Simulation summary

According to rev-vdW-DF2, CuI* on Al-terminated θ-CuAl2(001) precovered by CH3* at 6.8 nm⁻² (1.46 nm² surface supercell) (remark: the surface itself rearranges; the layer rearranges into a higher form than its reference, and a lower one may exist) has a minimum Cu-Cu bond length between adsorbate and surface of 2.35 angstrom, a nearest surface Al distance from adsorbate Cu of 2.58 angstrom and an intramolecular Cu–I bond length of the adsorbed species of 2.42 angstrom.